Calculations on CoO6Sr3Y(11-20) surface (R-3c, #167) (top layer 2 Sr, then 2 O, from the bulk band edges) with r²SCAN+U yield a VBM depth below vacuum of 3.5 eV.
With r2SCAN, we obtain for K2Ca(SO4)2·H2O(010) surface (P21/m, #11) (top layer K, then 2 O, from the bulk band edges) a VBM depth below vacuum of 5.8 eV.
Calculations on GaO4P(110) surface (C2221, #20) (top layer GaO, then O, from the bulk band edges) with HSE06 yield a VBM depth below vacuum of 10.0 eV.
Calculations on BiMoO8PRb2(001) surface (Ibca, #73) (top layer 2 O, then Mo, from the bulk band edges) with HSE06 yield a VBM depth below vacuum of 7.0 eV.
Calculations on the (10-1) surface of pseudowollastonite-type SrGeO3 (C2/c) (ending in O over Sr, from the bulk band edges) with r2SCAN yield a VBM depth below vacuum of 7.3 eV.
With r2SCAN, we obtain for AuInTi(100) surface (F-43m, #216) (top layer TiIn, then Au, from the bulk band edges) a VBM depth below vacuum of 4.6 eV.
With HSE06, we obtain for rhombohedral Br3Cr(01-15) surface (top layer Br, then Br, from the bulk band edges) a VBM depth below vacuum of 7.6 eV.
Calculations on Ba(OH)2·H2O(110) surface (Pmc21, #26) (top layer H (out of OH), then O (out of OH), OH and BaH, from the bulk band edges) with r²SCAN+rVV10 yield a VBM depth below vacuum of 5.8 eV.
With HSE06, we obtain for BaCaCr2O8(10-10) surface (P-3m1, #164) (top layer O (out of CrO2), then CrO (out of CrO2) and 2 O, from the bulk band edges) a VBM depth below vacuum of 9.5 eV.
With r2SCAN, we obtain for 6H-perovskite Ba3CaO9Sb2(100) surface (top layer a half-occupied layer of O, then a half-occupied layer of O and O, from the bulk band edges) a VBM depth below vacuum of 6.2 eV.
Calculations on HfNi4Sb4Ti2(101) surface (I-42m, #121) (top layer Sb, then Ni, from the bulk band edges) with HSE06 yield a VBM depth below vacuum of 5.0 eV.
With r2SCAN, we obtain for Cu2LaO4(001) surface (I41/a, #88) (top layer a half-occupied layer of Cu, then 2 O, from the bulk band edges) a VBM depth below vacuum of 4.3 eV.
Calculations on CdHg2S3(010) surface (Cc, #9) (top layer HgCdS2, then HgCdS2, from the bulk band edges) with r²SCAN+rVV10 yield a VBM depth below vacuum of 6.0 eV.
With HSE06, we obtain for C15H12CoN6O3(100) surface (P-1, #2) (top layer N (out of CNH2), then N, C (out of C3NH), C, C, 2 C, H, C2NH (out of C3NH), C, C, NH, CH2 (out of CNH2) and H, from the bulk band edges) a VBM depth below vacuum of 6.1 eV.
Calculations on AsBr3Ca3(100) surface (Pm-3m, #221) (top layer Ca2AsBr, then CaBr2, from the bulk band edges) with HSE06 yield a VBM depth below vacuum of 4.6 eV.
With r²SCAN+rVV10, we obtain for F3OSb(010) surface (P-1, #2) (top layer 2 F, then Sb, from the bulk band edges) a VBM depth below vacuum of 10.0 eV.
With HSE06, we obtain for huntite-type B4O12Sc3Y(10-11) surface (top layer O, then O and B, from the bulk band edges) a VBM depth below vacuum of 8.2 eV.
Calculations on Ba2CoCu2O2S2(101) surface (I4/mmm, #139) (top layer a half-occupied layer of Ba, then Cu, from the bulk band edges) with r2SCAN yield a VBM depth below vacuum of 3.5 eV.
Calculations on the (010) surface of Sr3MoO6 (P21/c) (ending in O over O and SrO, from the bulk band edges) with r2SCAN yield a VBM depth below vacuum of 6.0 eV.
Calculations on Mg4NiO5(101) surface (C2/m, #12) (top layer Mg4NiO5, then Mg4NiO5, from the bulk band edges) with HSE06 yield a VBM depth below vacuum of 5.6 eV.
Calculations on BaCaF6Mg(10-10) surface (P-31c, #163) (top layer Ca (out of CaMg), then 2 F, 2 F, Mg (out of CaMg) and 2 F, from the bulk band edges) with r2SCAN yield a VBM depth below vacuum of 7.4 eV.
With r²SCAN+rVV10, we obtain for Na2O2·8H2O(10-1) surface (C2/c, #15) (top layer 2 H, then H, from the bulk band edges) a VBM depth below vacuum of 5.0 eV.
With HSE06, we obtain for ordered Mg0.25Cd0.75Te(100) surface (Amm2, #38) (top layer Cd2Te2, then MgCdTe2, from the bulk band edges) a VBM depth below vacuum of 5.9 eV.
Calculations on B2InO6Sc(01-12) surface (R-3, #148) (top layer a half-occupied layer of B2O2, then 2 O, from the bulk band edges) with r2SCAN yield a VBM depth below vacuum of 8.2 eV.
With HSE06, we obtain for ordered ZnSe0.5S0.5(11-20) surface (R3m, #160) (top layer Zn2SeS, then Zn2SeS, from the bulk band edges) a VBM depth below vacuum of 6.3 eV.
With HSE06, we obtain for O8SnTi3(011) surface (Immm, #71) (top layer 2 O, then 2 Ti, from the bulk band edges) a VBM depth below vacuum of 8.6 eV.
With r2SCAN, we obtain for CaF8SrZn2(112) surface (I-4, #82) (top layer F, then F and F, from the bulk band edges) a VBM depth below vacuum of 8.9 eV.
Calculations on In2MgO4(100) surface (P4122, #91) (top layer a half-occupied layer of O, then a half-occupied layer of In, a half-occupied layer of O and MgIn3O4, from the bulk band edges) with r2SCAN yield a VBM depth below vacuum of 7.0 eV.
Calculations on BaBiLaO6Sr(001) surface (P-1, #2) (top layer O, then BaSr, O and O, from the bulk band edges) with HSE06 yield a VBM depth below vacuum of 5.1 eV.
With r²SCAN+rVV10, we obtain for Au2P2Se6Tl2(100) surface (C2/m, #12) (top layer Tl, then Se and 2 Se, from the bulk band edges) a VBM depth below vacuum of 4.9 eV.
Calculations on S2SeZr(102) surface (P21/m, #11) (top layer a half-occupied layer of S, then Se, a half-occupied layer of S and Zr, from the bulk band edges) with r²SCAN+rVV10 yield a VBM depth below vacuum of 5.6 eV.
With HSE06, we obtain for Cs3PuO4(OH)2·3H2O(11-1) surface (C2/c, #15) (top layer H, then 2 Cs, from the bulk band edges) a VBM depth below vacuum of 5.8 eV.